When AlFe14Mn in Cmmm is calculated with MACE-MPA-0 (machine-learned potential) (remark: without LO-TO splitting), the maximum zone-center phonon frequency (no LO-TO splitting) is 355 1/cm.
We ran RPA@r2SCAN on AlBN4Y2 in P-6m2 and found that its formation energy per atom is -0.4 eV per atom.
We ran DFT-HSE06 on GaMnNi in P63/mmc and found that its net magnetization is 1.4 μ_B/atom.
We ran DFT-HSE06 on ordered Sn1.5GeSi0.5N4 in R3m (-0.5% uniaxial strain along [1-100]) and found that its V/N is 11 A^3/atom.
We ran HSEsol on AgIn5 in I4/mcm and found that its V/N is 24 A^3/atom.
When C3H6N8 in P-1 is calculated with rVV10 (remark: doubtful), the effective mass of electrons is 4.26 m₀.
We ran rMS-RPBEl on B2GaNSb2 in P3m1 and found that its formation energy per atom is 0.3 eV per atom.
When Cu3Zr5 in P4/mmm (+0.5% biaxial strain in the (001) plane) is calculated with DFT-PBEsol, the reflectance at 589 nm is 58.24 %, the n(589 nm) is 3.056, the imaginary refractive index (589 nm) is 3.581, the n(193 nm) is 1.248 and the imaginary refractive index (193 nm) is 2.035.
When Co3Nb2Ru in R-3m (+3% biaxial strain in the (0001) plane, other dimensions held) is calculated with SCAN, the D(E) averaged from about 0.2 eV below to about 0.2 eV above EF is 1.528 states/eV per atom.
When Co2Ta3 in I4/mmm is calculated with PBEsol+DMFT, the calculated energy gap is 0.0 eV.
When NaLaTi2O6 in P4/mmm (-2% biaxial strain in the (100) plane) is calculated with PET-OMAD-S (machine-learned potential), the E(ε) − E(0) is 11.48 meV per atom and the average in-plane stress (tensile positive) is -8.269 GPa.
We ran PBEsol+SOC on Fe2CoMn3 in P2/m and found that its D(E) averaged from about 0.4 eV below to about 0.4 eV above EF is 1.296 states/eV per atom, its maximum atom-resolved spin moment is 1.222 μ_B and its largest magnitude of the atomic orbital moment μL is 0.012 μ_B.
When CO2 in P42/mnm (at 4 GPa) is calculated with DFT (LDA), the effective mass of electrons is 1.10 m₀.
We ran optPBE-vdW on Ir3Mn4PtSn4 in P-43m (spins up-up-down-down) and found that its maximum atom-resolved spin moment is 3.612 μ_B.
When LaLuV2O8 in I-4m2 is calculated with DFT-HSE06, the calculated energy gap is 4.5 eV.
When L10 FeNi (+1.2% uniaxial strain along [001]) is calculated with r2SCAN-L, the net magnetization is 1.6 μ_B/atom. When unstrained Fe0.5Ni0.5 (alloy, Fm-3m) is measured, the saturation moment per atom is 1.56 μB (single crystal, 300 K, disordered, volume magnetization).